Calculated properties

* C2BiO3 (space group C2/m, no. 12), -2.4% biaxial strain in the (100) plane, other dimensions held: HSE06+D3 mean nearest-neighbour distance 1.539 angstrom, shortest Bi–neighbor distance in the first coordination shell 2.123 angstrom, d_max from Bi to its first coordination shell 2.351 angstrom
* ordered In0.75Al0.25As (space group R3m, no. 160), +2.4% uniaxial strain along [11-20], other dimensions held: r2SCAN mean nearest-neighbour distance 2.580 angstrom, shortest In–neighbor distance in the first coordination shell 2.631 angstrom, d_max from In to its first coordination shell 2.668 angstrom
* chalcopyrite CdGeAs2 (space group I-42d), +2.4% shear strain between [001] and [110]: r2SCAN mean nearest-neighbour distance 2.490 angstrom, shortest Ge–neighbor distance in the first coordination shell 2.435 angstrom, d_max from Ge to its first coordination shell 2.457 angstrom
* MnPtF6 (space group R-3, no. 148), +3% uniaxial strain along [11-20], other dimensions held: HSE06 mean nearest-neighbour distance 1.954 angstrom, shortest Pt–neighbor distance in the first coordination shell 1.933 angstrom, d_max from Pt to its first coordination shell 1.937 angstrom